First-principles data

At the r²SCAN+rVV10 level, the (310) surface of ScAg4 in I4/m shows a surface energy σ of 1.6 J/m2.
At the r²SCAN+rVV10 level, TlICl in I4/mmm shows a formation energy per atom of -0.8 eV atom⁻¹.
According to r²SCAN+rVV10, the (100) facet of FRhSe in No. 12 has an IP of 5.9 eV.
At the r2SCAN level, alpha-sodium aluminate shows a V/N of 9 A^3/atom.
At the RPBE level, Os(0001)-supported Os3Pd at 300 °C under a pressure of 100 Pa (remark: counted from water less hydrogen) shows an energy of adsorbed oxygen of -0.40 eV.
At the r2SCAN level, Ba(BrO3)Br in Pnma shows a V/N of 21 A^3/atom.
At the r2SCAN level, ordered LiBr0.25Cl0.75 in No. 221 shows an electronic dielectric permittivity εel (r2SCAN meta-GGA) of 2.92.
At the r²SCAN+rVV10 level, BeCdSe6Si2 in No. 21 shows a calculated density of 4.59 g cm⁻³ and a cohesive energy (E_coh) of 3.71 eV atom⁻¹.
At the r²SCAN+rVV10 level, the (111) facet of LaPt in No. 51 shows a surface energy σ of 1.1 J/m2.
At the r²SCAN+rVV10 level, O12Pb5Sr2 in No. 12 shows a theoretical band-gap energy of 1.4 eV.
According to HSE06, BrLiO3 in No. 198 has a theoretical minimum direct energy gap of 6.21 eV.
According to PBEsol, Si: the Si(001) surface with 2 P, 1 Si and 1 H added, structure 295bf4 has an energy relative to the starting structure of -2.07 eV.